ordered Hf1.5Ti0.5VSi2Ge (Pmm2) / PET-OMat-S (machine-learned potential) / ω_max(Γ) of the simulation cell: 368.7 cm^-1
ordered TaPbSe0.25S1.75 (Cm) / MACE-MPA-0 (machine-learned potential) / ω_max(Γ) of the simulation cell: 365.0 cm^-1 / excess enthalpy over a mechanical mixture of P63/mmc TaPbSe2 and P63/mmc TaPbS2: 1.924 meV atom⁻¹
Ca3ScTi2O9 (P-3m1) / SevenNet-0 (machine-learned potential) / ω_max(Γ) of the simulation cell: 810.0 cm^-1
Rb6Li2Ag4BiSb3 (Cm) / MACE-MPA-0 (machine-learned potential) (remark: doubtful: it relaxed to a cell whose proportions differ from the given one's by over 8%) / ω_max(Γ) of the simulation cell: 221.8 cm^-1 / excess enthalpy over a mechanical mixture of Pm Rb3LiAg2Bi2 and Pm Rb3LiAg2Sb2: 0.167 meV atom⁻¹
LuScMn2Fe2C4 (C2) / MACE-MPA-0 (machine-learned potential) / ω_max(Γ) of the simulation cell: 761.8 cm^-1 / excess enthalpy over a mechanical mixture of F222 LuScMn4C4 and F222 LuScFe4C4: 6.343 meV atom⁻¹
BeZnMg6S8 (Amm2) / SG4 / ω_max(Γ) of the simulation cell: 491.7 cm^-1 / excess enthalpy over a mechanical mixture of I-42m BeMg3S4 and I-42m ZnMg3S4: 4.612 meV atom⁻¹
HfNbC (Cm) / PET-OMat-S (machine-learned potential) / ω_max(Γ) of the simulation cell: 623.1 cm^-1
V12Al3Sn (Fm-3) / SevenNet-l3i5 (machine-learned potential) / ω_max(Γ) of the simulation cell: 325.0 cm^-1
ordered Mg0.5Zn1.5Pt3Si (R3m) / r2SCAN / ω_max(Γ) of the simulation cell: 502.9 cm^-1
Na4LiRuO4 (C2) / SevenNet-0 (machine-learned potential) / ω_max(Γ) of the simulation cell: 532.1 cm^-1 / excess enthalpy over a mechanical mixture of C2/m Li5RuO4 and C2/m Na5RuO4: 25.91 meV atom⁻¹
PdPt3In4 (Im-3m) / SevenNet-l3i5 (machine-learned potential) / ω_max(Γ) of the simulation cell: 144.5 cm^-1 / excess enthalpy over a mechanical mixture of Pm-3m PdIn and Pm-3m PtIn: 3.048 meV atom⁻¹
Ti2PdPt (C2/m) / PET-OMAD-S (machine-learned potential) / ω_max(Γ) of the simulation cell: 267.9 cm^-1 / excess enthalpy over a mechanical mixture of Pmma TiPt and Pmma TiPd: -7.932 meV atom⁻¹